{"formula": "Y3ZrO", "sg": "Pm-3m", "xc": "LAK", "near-Fermi-level density of states (DOS, window half-width ≈ 0.2 eV) [states/eV per atom]": 1.383}